Computed values

formula & symmetry & case & observed & theory & remark & result \\
\hline
Fe₂RuPb intermetallic & Fm3̄m & (110) surface, d_slab = 6.5 Å & - & DFT (PBEsol) & - & surface energy 1.10 J m⁻² \\
monoclinic Ga₂O₃ & - & - & smallest direct gap 4.9 eV (β, ARPES) & revPBE & - & computed E_g (direct) 2.267 eV \\
half-Heusler ZrCoBi & - & point defect Bi_Co⁰, supercell size: 24 atoms, reference: pure elements & - & RPBE & doubtful: it includes the strain energy of another functional's geometry & defect formation enthalpy ΔH_f 7.67 eV \\
ordered In₀.₈Al₀.₁Ga₀.₁As & Pm & - & - & PET-MAD-S 1.6 (machine-learned potential) & - & bulk modulus B_0 57 GPa \\
NbMoSe₃Te & P3m1 & point defect Mo_Se⁰ (site 2 of 3), (0001) biaxial strain ε = +0.8% (indexed on the ordered crystal's axes), 24 atoms per cell, elemental reference states & - & DFT-LDA & doubtful: it includes the strain energy of another functional's geometry & defect formation enthalpy ΔH_f 3.96 eV \\
ordered GaTe₀.₅Se₀.₅ & R3m & nanosheet, 3L & - & DFT-LDA & - & energy of cleavage 0.17 J m⁻² \\
HfNbC₂ (hafnium niobium carbide) & R3̄m & point defect N_C, 1/14 substitution & - & DFT (PBEsol) & - & density of states within about 0.4 eV of the Fermi energy 0.309 states/eV per atom \\
CSi₃ (112̄0) & R3m & d_slab = 4.9 Å & - & DFT (PBEsol) & - & mean nearest-neighbour distance 1.978 angstrom; film thickness measured between the outermost atomic centers 4.491 angstrom; separation of the closest pair of atoms 1.807 angstrom \\